At the DFT-HSE06 level, the (Sc<sub>Hf</sub> + Ti<sub>Hf</sub>) complex in ferroelectric orthorhombic HfO<sub>2</sub> (charge 0, spin 1/2, about C1 symmetry, nucleus: Hf with 7 O at 2.03 to 2.26 Å, 4.65 Å from the atom with the most spin) (remark: hardly checked against measurements for such a metal; a lower, rearranged state exists; the electron may be partly the host's own; the isotropic part lacks core polarization) shows a ¹⁷⁷Hf isotropic hyperfine parameter a<sub>iso</sub> of 3.03 MHz and a dipolar ¹⁷⁷Hf hyperfine coupling constant T (A∥ = a<sub>iso</sub> + 2T) of 0.87 MHz.